First-principles data

When the initial uptake of HfCl4 after the inhibitor butylamine (100 Pa; a layer with a one-molecule gap in each cell wherever it stays) on clean Ru(0001) vs. amorphous HfO2 with 6.7 OH/nm² (p_precursor = 10 Pa) is calculated with transition-state theory on rev-vdW-DF2//r2SCAN+rVV10 (no better than guessing on published processes) (remark: this method missed its lab check on sticking probabilities; first steps on ideal surfaces, not a film's selectivity; one patch of a glass that a learned potential made; this approach missed its lab check on selectivity; uptake on Ru(0001) may be too high), the log10 of the uptake rate ratio of Ru(0001) to HfO2 at 150 °C is 0.0.